Computed values

At the rev-vdW-DF2 level, monoclinic Pb$_2$Ge$_2$Se$_3$Te (Pm, #6) shows a volume of 29 A^3/atom.